r2SCAN gives Ba₂CuGe₆Ni (space group No. 38) (remark: without LO-TO splitting) a highest phonon wavenumber at q = 0 (without LO–TO splitting) of 211 1/cm.

PBEsol predicts that Al₂NiPdTa₂ (space group No. 12) (remark: without LO-TO splitting) has a highest phonon wavenumber at q = 0 (without LO–TO splitting) of 512 1/cm.

PBEsol predicts that AlAsGa₂P₂ (space group No. 44) (remark: without LO-TO splitting) has a highest phonon wavenumber at q = 0 (without LO–TO splitting) of 428 1/cm.

PBEsol gives RbNaS (space group P4/nmm) (+0.5% uniaxial strain along [001]) (remark: without LO-TO splitting) a highest phonon wavenumber at q = 0 (without LO–TO splitting) of 221 1/cm.

PBEsol gives lithium scandate (space group No. 141) (remark: without LO-TO splitting) a highest phonon wavenumber at q = 0 (without LO–TO splitting) of 512 1/cm.

HSEsol predicts that Pt5InP (space group P4/mmm) (remark: without LO-TO splitting) has a highest phonon wavenumber at q = 0 (without LO–TO splitting) of 348 1/cm.

optB88-vdW predicts that F₆NaRb₂Rh (space group No. 225) (remark: without LO-TO splitting) has a highest phonon wavenumber at q = 0 (without LO–TO splitting) of 533 1/cm.

PBEsol predicts that C₄Si₃Ti (space group No. 160) (remark: without LO-TO splitting) has a highest phonon wavenumber at q = 0 (without LO–TO splitting) of 854 1/cm.

PET-OMat-S (machine-learned potential) predicts that MgZnGe2As4 (space group I-4) (remark: without LO-TO splitting) has a highest phonon wavenumber at q = 0 (without LO–TO splitting) of 296 1/cm.

HSE06 predicts that Ge₅Si₃ (space group No. 160) (remark: without LO-TO splitting) has a highest phonon wavenumber at q = 0 (without LO–TO splitting) of 415 1/cm.

r2SCAN predicts that Au₂SbSn (space group No. 166) (biaxially strained by +1.5% in the (112̄0) plane, cell otherwise fixed) (remark: without LO-TO splitting) has a highest phonon wavenumber at q = 0 (without LO–TO splitting) of 107 1/cm.

HSE06 gives At₂Cs₂K₂O (space group No. 139) (fixed Cs₂Rb₂OAt₂ cell) (remark: without LO-TO splitting) a highest phonon wavenumber at q = 0 (without LO–TO splitting) of 282 1/cm.

HSE06 gives Ga₂S₅Sb₂Se (space group No. 5) (remark: without LO-TO splitting) a highest phonon wavenumber at q = 0 (without LO–TO splitting) of 390 1/cm.

r²SCAN+D3(BJ) predicts that In4Se5S (space group Cm) (+2.4% uniaxial strain along [010], other dimensions held) (remark: without LO-TO splitting) has a highest phonon wavenumber at q = 0 (without LO–TO splitting) of 287 1/cm.

PBEsol gives AsBi₃Nb₃Ta (space group No. 25) (-1.2% [010] uniaxial strain) (remark: without LO-TO splitting) a highest phonon wavenumber at q = 0 (without LO–TO splitting) of 238 1/cm.

MACE-MPA-0 (machine-learned potential) predicts that BaRh2Sn (space group R-3m) (remark: without LO-TO splitting) has a highest phonon wavenumber at q = 0 (without LO–TO splitting) of 178 1/cm.